Computed values

Sr on Hf's site next to interstitial Cu in monoclinic HfO2 (space group P21/c) (charge +2, spin 1/2, about C1 symmetry, nucleus: O with 2 Hf at 2.04 to 2.08 Å, 1 O at 2.09 Å and 1 Sr at 2.37 Å, with the most spin) was studied in PBEsol on HSE06 geometries, where its ¹⁷O A_iso equals -33.4 MHz, its A_dip(¹⁷O) (A∥ = A_iso + 2A_dip) equals -77.3 MHz, its quadrupolar coupling constant χ of oxygen-17 equals -7.41 MHz and its spin-up minus spin-down electron count in the atom's Voronoi cell equals 0.486 electrons. A gain peak (mostly the antisymmetric C-H stretch of CH3 bonded to N; the 3rd highest in wavenumber of 3 such) in the infrared difference spectrum (after less before, reacting groups only, field normal to the surface, 20 cm-1 line width) of the step Hf(NMe2)4 → Hf(NMe2)3* + NMe2* on adsorbate-free GaN(101̄0) (1.0 nm² per periodic cell) was studied in r2SCAN+rVV10 (remark: the product may have lower forms), where its ω_harm equals 2986 cm⁻¹. Within r2SCAN+rVV10, the band of the symmetric Ru-C stretch of C bonded to O and Ru (mixed with the skeletal bend at C bonded to O and Ru; one mode per cell) at the reacting site after the step Ru(chd)(CO)3 → Ru(chd)(CO)2* + CO (chd = 1,3-cyclohexadiene) on surface-hydroxylated α-Al₂O₃(0001) with bridge-bonded OH at an areal density of 15.3 nm⁻² (1.4 nm² per periodic cell) (remark: not checked against measurements; the product may have lower forms) is found to have an IR band intensity per simulation cell (electric field along the surface normal) of 3.7 km/mol. Within RPBE//rev-vdW-DF2, the reaction Ru(Me-amd)2(CO)2* → Ru(CH3NC(CH3)NCH2)(Me-amd)(CO)2* + H* on Ru(0001) precovered with 4.4 C2H5 per nm² (1.59 nm² cell, Me-amd: N,N'-dimethylacetamidinate) (remark: the layer rearranges into a higher form than its reference, and a lower one may exist; the search may have missed a lower arrangement of the layer; the reactant is unbound in this method, so this means little) is found to have a transition-state energy relative to the adsorbed reactant of 0.50 eV. Within BEEF-vdW on rescaled rev-vdW-DF2 geometries, H_Al in NiAl(100) (Al-terminated, top-plane site) (H off-centre in the vacancy, vacancy formation energy included) (remark: the same calculation in rev-vdW-DF2 missed its lab check on pure metals; metastable, as the impurity lies lower away from the site) is found to have a segregation energy E_seg with respect to the same type of site at a depth of 5.7 Å (negative if this site is favoured) of -1.90 eV. Within HSE06 on r2SCAN geometries, a Zn atom (bonded to 4 O; 3.98 Å from the defect) at interstitial H (charge +1; as a hydroxyl; nearest metals Zn at 2.3 Å, Ga at 2.4 Å, Zn at 2.5 Å, Ga at 2.6 Å and Zn at 3.1 Å) in amorphous multicomponent oxide with In, Ga and Zn cations in a mole ratio of 1:1:4 (remark: such values missed their lab check; a learned potential made the glass; includes a lasting rearrangement of the glass) is found to have a ⁶⁷Zn NMR quadrupolar coupling parameter C_Q of 14.5 MHz. Within HSE06, the Y_Zr–La_Zr center in monoclinic ZrO₂ (lowest-energy configuration for each charge state) (remark: the pair may not be bound; its two charges lie on unlike sites or axes; not checked against measurements) is found to have an ε(0/-2) − E_VBM at ΔV/V = -1.5% (hydrostatic) of 1.130 eV, an ε(0/-2) − E_VBM at ΔV/V = +1.5% (hydrostatic) of 1.097 eV, a Fermi level above E_V at which the stable charge state changes between 0 and -2, with +2% biaxial strain in the (001) plane of 1.053 eV, a thermodynamic transition level ε(0/-2) relative to the valence band maximum, uniaxial stress along [100] giving -1% strain of 1.163 eV and a thermodynamic transition level ε(0/-2) relative to the valence band maximum, uniaxial stress along [100] giving +1% strain of 1.053 eV. hexagonal InP (space group P6₃mc) (wurtzite, uniaxial tension along [21̄1̄0], all other stress components relaxed) was studied in r2SCAN, where its lowest normal-mode frequency of a small supercell at tensile strain ε = 22.5% (centre-of-mass translations omitted, negative for an unstable mode) equals 1.04 THz. the entrance-channel complex of the gas-phase InH₂F + BH₃ → InH₃ + BH₂F exchange reaction (multiplicity = 1) was studied in ωB97X-D3(BJ), where its r(In–F) of the scissile bond equals 1.95 Å, its MBO of the In–F bond that breaks in the reaction equals 0.84, its r(B–H) of the scissile bond equals 1.29 Å, its MBO of the B–H bond that breaks in the reaction equals 0.61, its r(In–H) for the bond made in the reaction equals 1.96 Å and its MBO of the In–H bond that forms in the reaction equals 0.34. Within rev-vdW-DF2, the reaction [CuI]3(g) → 3 CuI(s) (remark: this method missed its lab check, putting depositions too far uphill) is found to have a ΔE_el for the reaction of -1.63 eV, a Gibbs free energy of reaction at 200 °C and 1 bar partial pressure of each gas of -0.72 eV, a Gibbs free energy of reaction at 300 °C and 1 bar partial pressure of each gas of -0.54 eV and a Gibbs free energy of reaction at 400 °C and 1 bar partial pressure of each gas of -0.37 eV. the reaction 1/2 [CoCl2]2(g) + 5/3 SiH3N(CH3)2(g) → CoSi(s) + 2/3 SiCl3N(CH3)2(g) + CH3NCH2(g) + 3 H2(g) was studied in rev-vdW-DF2 (remark: this method missed its lab check, putting depositions too far uphill), where its ΔE_el for the reaction equals -2.43 eV, its Gibbs free energy of reaction at 200 °C and 1 bar partial pressure of each gas equals -3.81 eV, its Gibbs free energy of reaction at 300 °C and 1 bar partial pressure of each gas equals -4.04 eV and its Gibbs free energy of reaction at 400 °C and 1 bar partial pressure of each gas equals -4.28 eV. Within PBEsol ΔSCF on HSE06 geometries, an O atom (bonded to 4 Hf at 2.11 to 2.69 Å; 2.5 Å from the defect's centre; 2.7 Å into the amorphous HfO2 from the interface) at interstitial O (charge 0; 1.8 Å into the amorphous HfO2 from the interface) in a stack of a-HfO₂/a-SiO₂ stack (remark: atoms' shifts narrowly missed their lab check; one small model of the interface; includes a wider rearrangement of the stack; atoms move off their sites) is found to have an E_B − ⟨E_B⟩ for O 1s (average taken inside the amorphous HfO₂ without the defect) of -0.25 eV, an initial-state contribution to the O 1s core-level shift relative to the mean line position inside defect-free amorphous HfO₂ of -0.09 eV and a final-state relaxation component of the oxygen 1s photoemission shift from the average line inside the amorphous HfO₂ before the defect is introduced of -0.16 eV.